Simulation summary

Within PBEsol, ordered Ti-for-Si substitution (1 per 16 Si sites) in Si in No. 227 (neutral Si15Ti cell of symmetry F-43m, in shear on (111) along [11-2], other stresses relaxed) (remark: not checked against measurements; the structure may change to another form before the highest stress; the functionals may not fail in the same way; earlier instabilities weren't tested) is found to have an ideal shear strength (ISS) taken as the first peak in true stress of 3.24 GPa and an engineering shear strain γ at the ideal shear strength of 14 %.

ZnO in No. 186 (wurtzite structure, in shear on (10-10) along [-12-10], other stresses relaxed) was studied in r2SCAN (remark: this method missed its lab check), where its ideal shear strength (ISS) taken as the first peak in true stress equals 6.84 GPa and its τ<sub>ideal</sub>/G equals 0.167.

Within PBEsol, Al2O3 in R-3c (corundum-type structure, in shear on (0001) along [1-100], other stresses relaxed) (remark: the same calculation in r2SCAN missed its lab check) is found to have an ideal shear strength (ISS) taken as the first peak in true stress of 17.3 GPa.

Within PBEsol, Ge in No. 227 (under a constant hydrostatic pressure of 4 GPa, in shear on (111) along [11-2], other stresses relaxed, stress and strain counted from the hydrostatic state) (remark: not checked against measurements) is found to have an ideal shear strength (ISS) taken as the first peak in true stress of 4.47 GPa and an engineering shear strain γ at the ideal shear strength of 21 %.

Within r2SCAN, ordered N-for-C substitution (1 per 16 C sites) in C in No. 227 (neutral C15N cell of symmetry R3m, in shear on (111) along [11-2], other stresses relaxed) (remark: not checked against measurements; the cell distorts with no load, and only one orientation of that was followed; earlier instabilities weren't tested) is found to have an ideal shear strength (ISS) taken as the first peak in true stress of 34.6 GPa and an engineering shear strain γ at the ideal shear strength of 8.8 %.

AlN in No. 186 (wurtzite structure, under a constant hydrostatic tension of 2 GPa, in shear on (0001) along [1-100], other stresses relaxed, stress and strain counted from the hydrostatic state) was studied in RPBE (remark: not checked against measurements), where its ideal shear strength (ISS) taken as the first peak in true stress equals 19.9 GPa and its engineering shear strain γ at the ideal shear strength equals 29.9 %.

Within r2SCAN, LiNbO<sub>3</sub> in No. 161 (LiNbO3-type structure, in shear on (0001) along [2-1-10], other stresses relaxed) (remark: this method missed its lab check) is found to have an ideal shear strength (ISS) taken as the first peak in true stress of 7.16 GPa and a τ<sub>ideal</sub>/G of 0.122.

Within RPBE, W in No. 229 (in shear on (112) along [-1-11], other stresses relaxed) (remark: the same calculation in r2SCAN missed its lab check) is found to have an ideal shear strength (ISS) taken as the first peak in true stress of 16.7 GPa.

SiO<sub>2</sub> in No. 152 (α-quartz structure, in shear on (01-11) along [-12-1-3], other stresses relaxed) was studied in HSE06 on r2SCAN geometries (remark: the same calculation in r2SCAN missed its lab check; another distortion may set in much earlier; the indices depend on the axes' setting, which may be turned 180° about c from the usual one), where its theoretical shear strength estimated at the r2SCAN peak-stress strain equals 14.9 GPa.

SiC in No. 186 (4H polytype, in shear on (11-20) along [0001], other stresses relaxed) was studied in r2SCAN (remark: this method missed its lab check; in r2SCAN an instability sets in before the peak), where its ideal shear strength (ISS) taken as the first peak in true stress equals 46.0 GPa and its τ<sub>ideal</sub>/G equals 0.266.

TaN in Fm-3m (in shear on (110) along [1-10], other stresses relaxed) was studied in PBEsol (remark: the same calculation in r2SCAN missed its lab check; in r2SCAN the structure is unstable, or nearly so, even before it's strained; earlier instabilities weren't tested), where its ideal shear strength (ISS) taken as the first peak in true stress equals 24.5 GPa.

MoSi<sub>2</sub> in No. 139 (C11b structure, in shear on (013) along [100], other stresses relaxed) was studied in RPBE (remark: the same calculation in r2SCAN missed its lab check), where its ideal shear strength (ISS) taken as the first peak in true stress equals 26.5 GPa.

Within r2SCAN, ZrB2 in P6/mmm (AlB2-type structure, in shear on (0001) along [1-100], other stresses relaxed) (remark: this method missed its lab check; in r2SCAN an instability sets in before the peak) is found to have an ideal shear strength (ISS) taken as the first peak in true stress of 42.3 GPa and a τ<sub>ideal</sub>/G of 0.164.

CaF<sub>2</sub> in No. 225 (fluorite-type structure, in shear on (001) along [110], other stresses relaxed) was studied in RPBE (remark: the same calculation in r2SCAN missed its lab check; in r2SCAN an instability sets in before the peak), where its ideal shear strength (ISS) taken as the first peak in true stress equals 2.96 GPa.

Rh in No. 225 (under a constant hydrostatic pressure of 4 GPa, in shear on (111) along [11-2], other stresses relaxed, stress and strain counted from the hydrostatic state) was studied in RPBE (remark: not checked against measurements), where its ideal shear strength (ISS) taken as the first peak in true stress equals 11.9 GPa and its engineering shear strain γ at the ideal shear strength equals 15.3 %.

Within RPBE, La<sub>2</sub>O<sub>3</sub> in No. 164 (A-type structure, in shear on (10-11) along [-12-10], other stresses relaxed) (remark: the same calculation in r2SCAN missed its lab check; the indices depend on the axes' setting, which may be turned 180° about c from the usual one) is found to have an ideal shear strength (ISS) taken as the first peak in true stress of 3.87 GPa.

Within r2SCAN, Ti in No. 194 (in shear on (0001) along [2-1-10], other stresses relaxed) (remark: this method missed its lab check; in r2SCAN the structure is unstable, or nearly so, even before it's strained; sensitive to the electronic smearing; earlier instabilities weren't tested) is found to have an ideal shear strength (ISS) taken as the first peak in true stress of 6.21 GPa and a τ<sub>ideal</sub>/G of 0.118.

Within PBEsol, Ir in No. 225 (in shear on (001) along [100], other stresses relaxed) (remark: the same calculation in r2SCAN missed its lab check; in r2SCAN an instability sets in before the peak) is found to have an ideal shear strength (ISS) taken as the first peak in true stress of 28.0 GPa.

Within RPBE, GaAs in F-43m (under a constant hydrostatic pressure of 8 GPa, in shear on (111) along [11-2], other stresses relaxed, stress and strain counted from the hydrostatic state) (remark: not checked against measurements) is found to have an ideal shear strength (ISS) taken as the first peak in true stress of 4.48 GPa and an engineering shear strain γ at the ideal shear strength of 24.5 %.

Within PBEsol, MgO in No. 225 (in shear on (110) along [001], other stresses relaxed) (remark: the same calculation in r2SCAN missed its lab check; in r2SCAN an instability sets in before the peak) is found to have an ideal shear strength (ISS) taken as the first peak in true stress of 40.4 GPa.

Nb in No. 229 (in shear on (112) along [-1-11], other stresses relaxed) was studied in PBEsol (remark: the same calculation in r2SCAN missed its lab check), where its ideal shear strength (ISS) taken as the first peak in true stress equals 7.01 GPa.

Within HSE06 on r2SCAN geometries, GaN in No. 186 (wurtzite structure, in shear on (11-22) along [11-2-3], other stresses relaxed) (remark: the same calculation in r2SCAN missed its lab check) is found to have a theoretical shear strength estimated at the r2SCAN peak-stress strain of 22.4 GPa.